First-principles data

## MoSi$_2$ (moly disilicide) (No. 139), suspended (110)-oriented film, 2.94 nm in thickness,, thickness: 13 atomic layers, adsorbate: N (ordered, top side only), coverage: 5.6 atoms/nm²
RPBE on rescaled r2SCAN geometries results
remark: not checked against measurements
nitrogen adsorption energy ΔE$_{ads}$ per adatom (referenced to ½ N$_2$, negative if favorable, without zero-point correction): -0.20 eV